Calculated properties

- cubic cobalt disilicide (space group Fm3̄m, cubic), free-standing (111) nanofilm (thickness 1.23 nm), 12 atomic layers thick, terminated on each side by Si 0.77 Å above the next Co plane before relaxation, ordered top-side F adsorption at 8.2×10¹⁴ atoms/cm²: DFT-r2SCAN relaxed interlayer spacing d_1,2 (layers numbered from the top) 0.764 angstrom, relaxed interlayer spacing d_2,3 (layers numbered from the top) 0.532 angstrom, relaxed interlayer spacing d_3,4 (layers numbered from the top) 1.695 angstrom